## triclinic BiAuCl6 in P-1, no. 2
r2SCAN+rVV10 results
normalized first moment of the occupied Cl 3p projected density of states about the VBM: -1.65 eV

## monoclinic La4MnSe7 in Cm, no. 8
r2SCAN+rVV10 results
normalized first moment of the occupied Se 4p projected density of states about the VBM: -1.99 eV

## trigonal CsYCdCl6 in P312, no. 149
r2SCAN+rVV10 results
normalized first moment of the occupied Cl 3p projected density of states about the VBM: -1.05 eV

## monoclinic Tl2Cr2AsS6 in C2/m, no. 12
r2SCAN results
normalized first moment of the occupied As 4s projected density of states about the VBM: -10.64 eV
4p-projected electron count per As site in the occupied bands: 2.6
3p-projected electron count per S site in the occupied bands: 4.6
normalized first moment of the occupied S 3p projected density of states about the VBM: -2.93 eV

## trigonal AcAuAsH in P3m1, no. 156
r2SCAN results
normalized first moment of the occupied As 4s projected density of states about the VBM: -11.25 eV
4p-projected electron count per As site in the occupied bands: 3.8
normalized first moment of the occupied As 4p projected density of states about the VBM: -3.13 eV
1s-projected electron count per H site in the occupied bands: 1.1
normalized first moment of the occupied H 1s projected density of states about the VBM: -5.12 eV

## orthorhombic BiCdS2Cl in Pnma, no. 62
r2SCAN results
normalized first moment of the occupied S 3p projected density of states about the VBM: -1.96 eV
3p-projected electron count per Cl site in the occupied bands: 5.7
normalized first moment of the occupied Cl 3p projected density of states about the VBM: -2.29 eV

## monoclinic TlCdSnCl5 in C2/c, no. 15
r2SCAN+rVV10 results
normalized first moment of the occupied Sn 5s projected density of states about the VBM: -4.54 eV
5p-projected electron count per Sn site in the occupied bands: 1.3
3p-projected electron count per Cl site in the occupied bands: 5.5
normalized first moment of the occupied Cl 3p projected density of states about the VBM: -2.73 eV

## tetragonal AgInSnBr6 in P4_2nm, no. 102
r2SCAN+rVV10 results
normalized first moment of the occupied Sn 5s projected density of states about the VBM: -5.07 eV
5p-projected electron count per Sn site in the occupied bands: 1.4
4p-projected electron count per Br site in the occupied bands: 5.4
normalized first moment of the occupied Br 4p projected density of states about the VBM: -2.47 eV

## OsTe2Cl12 in P-1
r2SCAN+rVV10 results
normalized first moment of the occupied Cl 3p projected density of states about the VBM: -3.39 eV

## trigonal Pb4I3Br5 in P3m1, no. 156
r2SCAN+rVV10 results
normalized first moment of the occupied Br 4p projected density of states about the VBM: -1.84 eV

## rhombohedral Ba3CeMnS6 in R-3c, no. 167
r2SCAN+rVV10 results
normalized first moment of the occupied Mn 3d projected density of states about the VBM: -3.09 eV
3p-projected electron count per S site in the occupied bands: 5.1
normalized first moment of the occupied S 3p projected density of states about the VBM: -2.62 eV

## Na3TlAs2 in Ibam
r2SCAN+rVV10 results
normalized first moment of the occupied As 4p projected density of states about the VBM: -1.06 eV